Computed values

| crystal | symmetry | case | experimental value | method | remark | result |
|---|---|---|---|---|---|---|
| fcc lead(001) | - | thickness t = 12.3 Å | Pb (Fm-3m): mean surface energy 0.62 J/m² (high temperature, near melting point) | PW91 | doubtful: it includes the strain energy of another functional's geometry | specific surface energy 0.31 J/m² |
| MoTaSe4 | P-6m2, #187 | S_{Se} (next to 3 Mo), 1 in every 16 substituted | - | rev-vdW-DF2 | - | cell parameter a 3.368 Å; lattice constant c 12.90 Å; mean dopant–neighbour distance over the 3 closest atoms 2.430 Å; change in cell volume per atom -0.791 % |